Simulation summary

Within r2SCAN+rVV10, an Au adatom on Ta(100) is found to have a distance to the nearest Ta atom (at its lowest site) of 2.83 Å, a height above the clean surface's outermost atom (at its lowest site) of 1.75 Å, a Bader charge (at its lowest site) of -0.94 e and a magnitude of its Hirshfeld spin moment (at its lowest site) of 0.00 μB.